DFT results

hybrid DFT (HSE06) gives AuPSe (space group No. 29) a computed single-layer band gap of 1.74 eV.

hybrid DFT (HSE06) predicts that ScVCl₆ (space group No. 15) has a computed single-layer band gap of 2.96 eV.